DFT results

tetragonal V5MnOs4 [P4/mmm] / MACE-MPA-0 (machine-learned potential) / enthalpy of formation -0.27 eV per atom
Pb2CdSnTe4 [Cccm], -0.8% uniaxial strain along [100] / r²SCAN / volume per atom 32.3 Å³/atom
hexagonal Ti3TaAl2N2 [P-6m2] / optB88-vdW / electronic DOS in a window of about ±0.4 eV centered on the Fermi energy 0.446 states/eV per atom
hexagonal ordered EuZnGe0.5Sn0.5 [P-6m2] / PET-OMat-S (machine-learned potential) / elastic stiffness coefficient c44 35.26 GPa / Hill-averaged Poisson ratio 0.219 / isotropic aggregate V_P 3.291 km/s / transverse acoustic velocity v_T in polycrystalline form 1.975 km/s / Debye temperature from elastic wave velocities 222.8 K
orthorhombic TaFe2B4 [Immm] / r²SCAN / electronic DOS in a window of about ±0.2 eV centered on the Fermi energy 0.366 states/eV per atom / spin polarization near the Fermi level -49.02 % / max. atomic spin moment m_s 1.340 μB
trigonal ordered IrAl0.5In0.5 [P-3m1] / MACE-MPA-0 (machine-learned potential) / volume per atom 15.4 Å³/atom
tetragonal In4Ga2N3As3 [P-4m2] / r²SCAN / electronic DOS in a window of about ±0.4 eV centered on the Fermi energy 0.145 states/eV per atom / G_H 34.02 GPa / polycrystalline Young's modulus (Hill) 90.89 GPa / elastic stiffness coefficient c11 135.8 GPa / elastic stiffness coefficient c12 68.88 GPa / elastic stiffness coefficient c13 73.92 GPa
orthorhombic ordered ScHf0.5Zr1.5Al3 [Imm2], Imm2 order with 67% unlike pairs / PET-MAD-S 1.6 (machine-learned potential) / volume per atom 19.1 Å³/atom
cubic Lu2Pb2O7 [Fd-3m] / HSE06 / calculated VBM–CBM gap 2.18 eV
tetragonal CaNiSn [P4/nmm], +1% uniaxial strain along [001] / GGA-PBEsol / volume per atom 22.0 Å³/atom
orthorhombic lead metaborate [Cccm] / r²SCAN / threshold energy for strong absorption (10 per micrometer) 3.610 eV / reflectivity at 589 nm 11.40 % / index of refraction at 589 nm 2.019 / 589 nm extinction coefficient 0.000 / index of refraction at 193 nm 2.409 / 193 nm extinction coefficient 0.748
trigonal Tl2LiMnH6 [P-3m1] / LDA / enthalpy of formation 0.01 eV per atom
tetragonal MgHfPtZn [P42/mmc], +1.2% biaxial strain in the (001) plane / PET-OMAD-S (machine-learned potential) / volume per atom 16.8 Å³/atom
tetragonal VHg2 [I4/mmm] / MACE-MPA-0 (machine-learned potential) / enthalpy of formation 0.35 eV per atom
rhombohedral RbCrSe2 [R-3m], spins 90° spiral / HSE06 / net spin moment 0.00 μ_B/atom
monoclinic Ta3Pt2Ni [P21/m] / GGA-PBEsol / volume per atom 15.9 Å³/atom